Computed values

bulk diffusion of O in fcc Ir was studied in r²SCAN (remark: this method missed its lab check), where its excess energy of O on a substitutional site over the most favorable O configuration there equals 0.00 eV and its relative stability of the O interstitial (energy above the lowest-energy O state there) equals 0.30 eV.
Within PBEsol, O diffusion along the coincidence interface of Rh(111) with N-terminated WC-type TaN(0001) (domain-matched at 16:13 surface unit cells, 13.9° twist, TaN carrying strains of 1.5% and 1.5%) (remark: the same calculation in r2SCAN missed its lab check; an idealized interface) is found to have an excess energy of O on a substitutional site over the most favorable O configuration there of 0.00 eV and a relative stability of the O interstitial (energy above the lowest-energy O state there) of 1.05 eV.
Within RPBE, boundary diffusion of O in hcp Ru along the (11-23)[1-100] symmetric tilt boundary (remark: the same calculation in r2SCAN missed its lab check) is found to have an excess energy of O on a substitutional site over the most favorable O configuration there of 0.13 eV and a relative stability of the O interstitial (energy above the lowest-energy O state there) of 0.00 eV.